Formula; Space group; Case; Theory; Remark; Surface energy σ [J m⁻²]
HfV2WN2; P4mm; (110) surface, 6.5 Å film; r²SCAN; -; 2.14
monoclinic titanium chromium nitride Ti5CrN6; C2/m, no. 12; (010) surface plane, 8.9 Å slab; r²SCAN; not the ground state; 2.88
HfInSe2; R3m; (11-20) surface, 3.6 Å film; PBEsol; -; 0.54
tetragonal VPd intermetallic; P4/mmm, no. 123; (110) surface plane, 3.8 Å slab; HSE06; doubtful: it includes the strain energy of another functional's geometry; 2.20